DFT results

the gas-phase abstraction Co(tmeda)Cl2 + SiH3 → Co(tmeda)Cl + SiH3Cl (tmeda: tetramethylethylenediamine) was studied in ωB97X-D3(BJ), where its Co-Cl distance (reacting bond in the first reactant) equals 2.21 Å, its Co-Cl Mayer bond order (reacting bond in the first reactant) equals 0.85 and its Hirshfeld charge on the Co in the first reactant equals 0.26 e.
the gas-phase ligand-exchange reaction Co(CH2CHCH2)(CO)3 + AlCl3 → CoCl(CO)3 + Al(CH2CHCH2)Cl2 was studied in ωB97X-D3(BJ), where its Co-Cl distance (new bond in the first product) equals 2.15 Å, its Co-Cl Mayer bond order (new bond in the first product) equals 0.94, its Hirshfeld charge on the Co in the first product equals 0.06 e, its Al-C distance (new bond in the second product) equals 1.94 Å, its Al-C Mayer bond order (new bond in the second product) equals 1.52 and its Hirshfeld charge on the Al in the second product equals 0.48 e.
Within ωB97X-D3(BJ), gaseous CoCl(OH)⁺ (quintet, cation of: chloro(hydroxo)cobalt) is found to have a Co-Cl distance of 2.026 Å, a Co-O distance of 1.676 Å and a Cl-Co-O angle of 180 degrees.
Within ωB97X-D3(BJ), gaseous CoCl(CO)2 (name: dicarbonylchlorocobalt) is found to have a Co-Cl distance of 2.147 Å, a Co-C distance (center to ligand) of 1.895 Å, a C-Co-C angle of 101 degrees, a smallest C-Co-Cl angle of 129 degrees and a largest C-Co-Cl angle of 130 degrees.